formula & symmetry & functional & remark & mixing energy relative to In3GaO6 and Al3GaO6 in the R3 structure [meV per atom] \\
\hline
rhombohedral AlIn2GaO6 & #146 & HSE & doubtful: it includes the strain energy of another functional's geometry & 52.56 \\